With r2SCAN, we obtain for hexagonal CaZn$_{2}$ intermetallic [P6/mmm, hexagonal] (+1% biaxial strain in the (0001) plane) an out-of-plane strain normal to (0001) of -2.330 %.